{"compound": "tetragonal Hf1 Mg1 Pt2 Sb2(110) surface", "space_group": "I-42d", "system": "4.5 Å thick film", "method": "HISS", "remark": "doubtful: it includes the strain energy of another functional's geometry", "surface energy [J/m²]": 1.33}
{"compound": "orthorhombic Hf2 Rh3 Zr3(100) surface", "space_group": "Immm", "system": "8.5 Å thick film", "method": "DFT (PBEsol)", "surface energy [J/m²]": 2.23}
{"compound": "rhombohedral Al2 Cu1 Ti1(11-20) surface", "space_group": "R-3m", "system": "4.2 Å thick film", "method": "HISS", "remark": "doubtful: it includes the strain energy of another functional's geometry", "surface energy [J/m²]": 1.40}
{"compound": "BaAg3Sn", "space_group": "I4mm", "system": "(100) surface, 7.4 Å film", "method": "HSE06 hybrid DFT", "remark": "doubtful: it includes the strain energy of another functional's geometry", "surface energy [J/m²]": 0.68}
{"compound": "rhombohedral Co3 Cu3 Ni1(11-20) surface", "space_group": "R3m", "system": "6.2 Å thick film", "method": "r2SCAN meta-GGA", "surface energy [J/m²]": 2.19}
{"compound": "MgCdSSe", "space_group": "Pm", "system": "(010) surface, 6.2 Å film", "method": "r2SCAN+SOC", "remark": "doubtful: it includes the strain energy of another functional's geometry", "surface energy [J/m²]": 0.53}
{"compound": "PtPd4", "space_group": "I4/m", "system": "(110) surface, 13.0 Å film", "method": "HSE12s", "remark": "doubtful: it includes the strain energy of another functional's geometry", "surface energy [J/m²]": 1.52}
{"compound": "hexagonal Ga1 Si1 Sr1(11-20) surface", "space_group": "P-6m2", "system": "4.2 Å thick film", "method": "r2SCAN meta-GGA", "surface energy [J/m²]": 0.93}
{"compound": "orthorhombic Co1 Ir1(100) surface", "space_group": "Pnma", "system": "9.1 Å thick film", "method": "PET-OMat-S (machine-learned potential)", "surface energy [J/m²]": 2.30}
{"compound": "orthorhombic Mo8 Nb1 W3(010) surface", "space_group": "Cmmm", "system": "9.4 Å thick film", "method": "r2SCAN+SOC", "surface energy [J/m²]": 3.65}
{"compound": "orthorhombic Ce1 Li1 Sn2(001) surface", "space_group": "Cmcm", "system": "6.8 Å thick film", "method": "PBEsol+SOC", "surface energy [J/m²]": 0.79}
{"compound": "LaBi3", "space_group": "I4/mmm", "system": "(100) surface, 11.8 Å film", "method": "TM", "remark": "doubtful: it includes the strain energy of another functional's geometry", "surface energy [J/m²]": 0.74}
{"compound": "hexagonal Cu1 Ru1(11-20) surface", "space_group": "P-6m2", "system": "5.2 Å thick film", "method": "DFT (PBEsol)", "surface energy [J/m²]": 2.48}
{"compound": "RbK2Bi", "space_group": "P-6m2", "system": "(11-20) surface, 6.2 Å film", "method": "PET-MAD-S 1.6 (machine-learned potential)", "surface energy [J/m²]": 0.19}
{"compound": "Au5Ag", "space_group": "P-62m", "system": "(10-10) surface, 4.3 Å film", "method": "EAM (force field)", "surface energy [J/m²]": 1.22}
{"compound": "rhombohedral Al1 Co2 Fe2(10-11) surface", "space_group": "R-3m", "system": "9.9 Å thick film", "method": "DFT (PBEsol)", "surface energy [J/m²]": 3.10}
{"compound": "CsBC2F8", "space_group": "P21/m", "system": "(010) surface, 3.8 Å film", "method": "AM05", "remark": "doubtful: it includes the strain energy of another functional's geometry", "surface energy [J/m²]": 0.09}
{"compound": "Ta2RuN3", "space_group": "P-62m", "system": "(10-10) surface, 13.3 Å film", "method": "HSE12", "remark": "doubtful: it includes the strain energy of another functional's geometry", "surface energy [J/m²]": 3.36}
{"compound": "trigonal Bi1 H1 Sr1 Zn1(11-20) surface", "space_group": "P3m1", "system": "6.7 Å thick film", "method": "r2SCAN meta-GGA", "surface energy [J/m²]": 0.56}
{"compound": "monoclinic Hf2 N4 Sc3(001) surface", "space_group": "C2/m", "system": "13.4 Å thick film", "method": "PET-OMAD-S (machine-learned potential)", "surface energy [J/m²]": 1.80}
{"compound": "rhombohedral Mo3 Nb1(0001) surface", "space_group": "R-3m", "system": "4.6 Å thick film", "method": "PET-MAD-S 1.6 (machine-learned potential)", "surface energy [J/m²]": 3.10}
{"compound": "monoclinic Cs1 F1 S2 Th1(010) surface", "space_group": "P21/m", "system": "8.4 Å thick film", "method": "DFT (PBEsol)", "surface energy [J/m²]": 0.64}
{"compound": "monoclinic Au1 Sb1 Sn3(001) surface", "space_group": "P21/c", "system": "5.9 Å thick film", "method": "DFT (PBEsol)", "surface energy [J/m²]": 0.39}
{"compound": "monoclinic Ca2 O8 Zr3(100) surface", "space_group": "C2/m", "system": "10.5 Å thick film", "method": "SevenNet-l3i5 (machine-learned potential)", "surface energy [J/m²]": 0.65}
{"compound": "tetragonal Co1 Fe8(110) surface", "space_group": "I4/mmm", "system": "11.9 Å thick film", "method": "r2SCAN meta-GGA", "surface energy [J/m²]": 2.57}
{"compound": "Mn2Fe2PdNi3", "space_group": "P4/mmm", "system": "(110) surface, 3.7 Å film", "method": "PET-OMat-S (machine-learned potential)", "surface energy [J/m²]": 1.96}
{"compound": "hexagonal elemental mercury(10-10) surface", "space_group": "P63/mmc", "system": "11.0 Å thick film", "method": "HSE06 hybrid DFT", "remark": "doubtful: it includes the strain energy of another functional's geometry", "surface energy [J/m²]": 0.06}
{"compound": "trigonal Al1 Cu2(10-10) surface", "space_group": "P-3m1", "system": "14.2 Å thick film", "method": "DFT-LDA", "remark": "doubtful: it includes the strain energy of another functional's geometry", "surface energy [J/m²]": 1.66}
{"compound": "orthorhombic Al2 Ru3 Ti1(010) surface", "space_group": "Cmmm", "system": "19.0 Å thick film", "method": "HSE06 hybrid DFT", "remark": "doubtful: it includes the strain energy of another functional's geometry", "surface energy [J/m²]": 2.30}
{"compound": "orthorhombic B1 N1 U1(100) surface", "space_group": "Cmcm", "system": "7.1 Å thick film", "method": "optPBE-vdW", "remark": "doubtful: it includes the strain energy of another functional's geometry", "surface energy [J/m²]": 2.64}
{"compound": "orthorhombic B1 O2 Se1 Y1(100) surface", "space_group": "Cmc21", "system": "8.4 Å thick film", "method": "HSE06 hybrid DFT", "surface energy [J/m²]": 0.44}
{"compound": "WNi3", "space_group": "P63/mmc", "system": "(0001) surface, 4.2 Å film", "method": "DFT-LDA", "remark": "doubtful: it includes the strain energy of another functional's geometry", "surface energy [J/m²]": 2.87}